First-principles data

crystal  symmetry  method  result
MgNbF$_{6}$  #12  DFT (r2SCAN)  volume 14.5 Å3/atom
KSr2Cr2F11  I4/mmm  hybrid DFT (HSE06)  maximum absolute site-projected moment within Cr spheres 2.39 μB
Zr2MoGa  P4/mmm  DFT (r2SCAN)  ħω_p (intraband, unscreened) 4.40 eV; lowest principal unscreened plasma frequency 3.82 eV; first (lowest) plasmon energy 16.95 eV; solar absorptance at zero transmittance 43 %; visible light transmittance of a 10 nm film 18 %; hyperbolic spectral bandwidth Δ(ħω) 0.00 eV
Ta$_{3}$RuAl$_{2}$C  #227  DFT (r2SCAN)  Re ε$_{r}$ at 633 nm wavelength 4.2; ε″(633 nm) 23
C$_{13}$H$_{16}$O$_{2}$  #5  r2SCAN+rVV10  volume 8.7 Å3/atom
C$_{14}$H$_{12}$N$_{4}$PbS$_{2}$  #7  r2SCAN+rVV10  elastic stiffness C46 1.2 GPa
TaPd$_{9}$Ga$_{2}$  #123  DFT (r2SCAN)  volume 14.9 Å3/atom
La4Ag2Au3  C2/m  DFT (r2SCAN)  unscreened plasma frequency 2.60 eV; rms Fermi velocity ⟨v_F²⟩^(1/2) 2.87 ×10⁵ m/s; electrical resistivity times electron MFP 22.8 ×10⁻¹⁶ Ω m²; ω$_{p}$,min 2.39 eV; ħω_p (max) 2.85 eV; electrical resistivity times electron mean free path (ρ·λ) for transport along the best axis 19.6 ×10⁻¹⁶ Ω m²